* ZnBe2Se3 (Cc), Li on Be's site: the study of a defect (r2SCAN, against HSE06's band edges) energy of formation of the defect with the Fermi energy at the gap centre, in the growth limit that favours it -0.24 eV
* inverse spinel SnZn2O4 (No. 74), S in an interstitial position (S_i): the study of a defect (r2SCAN, against HSE06's band edges) energy of formation of the defect with the Fermi energy at the gap centre, in the growth limit that favours it 3.37 eV, ΔEf of the interstitial (EF at mid-gap, μ of the pure element) 2.82 eV
* ordered In0.75Al0.25As (No. 215), Li in an interstitial position (Li_i): the study of a defect (r2SCAN+rVV10, against HSE06's band edges) energy of formation of the defect with the Fermi energy at the gap centre, in the growth limit that favours it -0.06 eV, ΔEf of the interstitial (EF at mid-gap, μ of the pure element) -0.98 eV
* MgPb2O5 (No. 63), Ni substitutional on Pb (NiPb): the study of a defect (r2SCAN, against HSE06's band edges) energy of formation of the defect with the Fermi energy at the gap centre, in the growth limit that favours it 1.29 eV, mid-gap defect formation energy minimised over sites and allowed chemical potentials 1.29 eV
* ordered Ga0.5Al1.5O3 (No. 2), Li substitutional on Ga (LiGa): the study of a defect (r2SCAN, against HSE06's band edges, with one trapped carrier's self-interaction removed) energy of formation of the defect with the Fermi energy at the gap centre, in the growth limit that favours it 2.01 eV
* AgCuCdGeSe4 (I-4), interstitial O: the study of a defect (r2SCAN, against HSE06's band edges) energy of formation of the defect with the Fermi energy at the gap centre, in the growth limit that favours it 2.18 eV, ΔEf of the interstitial (EF at mid-gap, μ of the pure element) -0.55 eV
* HgCuAgSiSe4 (No. 82), O in an interstitial position (O_i): the study of a defect (r2SCAN, against HSE06's band edges) energy of formation of the defect with the Fermi energy at the gap centre, in the growth limit that favours it 2.94 eV, ΔEf of the interstitial (EF at mid-gap, μ of the pure element) -1.27 eV
* Mg2SnGeN4 (Pmn21), interstitial Cl: the study of a defect (r2SCAN, against HSE06's band edges) energy of formation of the defect with the Fermi energy at the gap centre, in the growth limit that favours it 5.58 eV, ΔEf of the interstitial (EF at mid-gap, μ of the pure element) 2.99 eV
* MgAg2SiTe4 (No. 121), Co substitutional on Si (CoSi): the study of a defect (r2SCAN+rVV10, against HSE06's band edges) energy of formation of the defect with the Fermi energy at the gap centre, in the growth limit that favours it 1.80 eV
* In2ZnGeN4 (No. 121), C substitutional on N (CN): the study of a defect (r2SCAN, against HSE06's band edges) energy of formation of the defect with the Fermi energy at the gap centre, in the growth limit that favours it 3.04 eV
* AsIO5 (No. 9), N substitutional on O (NO): the study of a defect (r2SCAN, against HSE06's band edges) energy of formation of the defect with the Fermi energy at the gap centre, in the growth limit that favours it 4.18 eV
* realgar (As4S4), W substitutional on As (WAs): the study of a defect (r2SCAN+rVV10, against HSE06's band edges) energy of formation of the defect with the Fermi energy at the gap centre, in the growth limit that favours it 4.19 eV
* AlIn2N3 (No. 36), Co substitutional on Al (CoAl): the study of a defect (r2SCAN, against HSE06's band edges) energy of formation of the defect with the Fermi energy at the gap centre, in the growth limit that favours it 1.52 eV
* TeSeO4 (Ima2), As on Se's site: the study of a defect (r2SCAN, against HSE06's band edges, with one trapped carrier's self-interaction removed) energy of formation of the defect with the Fermi energy at the gap centre, in the growth limit that favours it 0.02 eV
* BiY3O6 (No. 148), Pd in an interstitial position (Pd_i): the study of a defect (r2SCAN, against HSE06's band edges) energy of formation of the defect with the Fermi energy at the gap centre, in the growth limit that favours it 2.46 eV, ΔEf of the interstitial (EF at mid-gap, μ of the pure element) 2.46 eV
* HfAl2O5 (No. 63), S in an interstitial position (S_i): the study of a defect (r2SCAN, against HSE06's band edges) energy of formation of the defect with the Fermi energy at the gap centre, in the growth limit that favours it 3.58 eV, ΔEf of the interstitial (EF at mid-gap, μ of the pure element) 3.58 eV
* ZnIn2SnSb4 (I-42m), interstitial Se: the study of a defect (r2SCAN, against HSE06's band edges) energy of formation of the defect with the Fermi energy at the gap centre, in the growth limit that favours it 2.19 eV, ΔEf of the interstitial (EF at mid-gap, μ of the pure element) 0.89 eV
* HoSeBr (No. 59), H in an interstitial position (H_i): the study of a defect (r2SCAN+rVV10, against HSE06's band edges) energy of formation of the defect with the Fermi energy at the gap centre, in the growth limit that favours it 1.81 eV
* rock-salt SrO (Fm-3m), interstitial H: the study of a defect (r2SCAN, against HSE06's band edges) energy of formation of the defect with the Fermi energy at the gap centre, in the growth limit that favours it 1.12 eV
* wurtzite-derived orthorhombic SnZnN2 (No. 33), C substitutional on N (CN): the study of a defect (r2SCAN, against HSE06's band edges) energy of formation of the defect with the Fermi energy at the gap centre, in the growth limit that favours it 3.15 eV, mid-gap defect formation energy minimised over sites and allowed chemical potentials 2.96 eV
* MgB9N (No. 166), Ag in an interstitial position (Ag_i): the study of a defect (r2SCAN, against HSE06's band edges) energy of formation of the defect with the Fermi energy at the gap centre, in the growth limit that favours it 5.14 eV, ΔEf of the interstitial (EF at mid-gap, μ of the pure element) 5.14 eV
* Zn2HfO4 (C2/m), interstitial Ag: the study of a defect (r2SCAN, against HSE06's band edges) energy of formation of the defect with the Fermi energy at the gap centre, in the growth limit that favours it 1.59 eV, ΔEf of the interstitial (EF at mid-gap, μ of the pure element) 1.59 eV
* periclase (MgO), Li substitutional on Mg (LiMg): the study of a defect (r2SCAN, against HSE06's band edges, with one trapped carrier's self-interaction removed) energy of formation of the defect with the Fermi energy at the gap centre, in the growth limit that favours it -0.78 eV
* SnGa4O8 (No. 12), Si in an interstitial position (Si_i): the study of a defect (r2SCAN, against HSE06's band edges, with one trapped carrier's self-interaction removed) energy of formation of the defect with the Fermi energy at the gap centre, in the growth limit that favours it 1.26 eV, ΔEf of the interstitial (EF at mid-gap, μ of the pure element) -2.20 eV
* CuCd2GaSe4 (I-42m), interstitial Cl: the study of a defect (r2SCAN+rVV10, against HSE06's band edges) energy of formation of the defect with the Fermi energy at the gap centre, in the growth limit that favours it 2.04 eV, ΔEf of the interstitial (EF at mid-gap, μ of the pure element) 0.58 eV
* AlInO3 (No. 194), Li in an interstitial position (Li_i): the study of a defect (r2SCAN, against HSE06's band edges) energy of formation of the defect with the Fermi energy at the gap centre, in the growth limit that favours it 1.34 eV, ΔEf of the interstitial (EF at mid-gap, μ of the pure element) -1.06 eV
* B-type Sc2O3 (C2/m), Co on Sc's site: the study of a defect (r2SCAN, against HSE06's band edges) energy of formation of the defect with the Fermi energy at the gap centre, in the growth limit that favours it 0.48 eV
* Zn2SiO4 (Pbca), Al on Si's site: the study of a defect (r2SCAN, against HSE06's band edges, with one trapped carrier's self-interaction removed) energy of formation of the defect with the Fermi energy at the gap centre, in the growth limit that favours it 1.60 eV
* zinc-blende InP (F-43m), interstitial Fe: the study of a defect (r2SCAN, against HSE06's band edges) energy of formation of the defect with the Fermi energy at the gap centre, in the growth limit that favours it 1.92 eV, ΔEf of the interstitial (EF at mid-gap, μ of the pure element) 1.78 eV
* HgMgSeS (No. 160), Cu substitutional on Mg (CuMg): the study of a defect (r2SCAN+rVV10, against HSE06's band edges, with one trapped carrier's self-interaction removed) energy of formation of the defect with the Fermi energy at the gap centre, in the growth limit that favours it 0.25 eV
* GeSiO4 (P3121), interstitial Mg: the study of a defect (r2SCAN, against HSE06's band edges) energy of formation of the defect with the Fermi energy at the gap centre, in the growth limit that favours it 1.43 eV, ΔEf of the interstitial (EF at mid-gap, μ of the pure element) -2.15 eV
* Cd2Ge2AsP3 (C2), interstitial Al: the study of a defect (r2SCAN, against HSE06's band edges) energy of formation of the defect with the Fermi energy at the gap centre, in the growth limit that favours it 3.49 eV, ΔEf of the interstitial (EF at mid-gap, μ of the pure element) 2.27 eV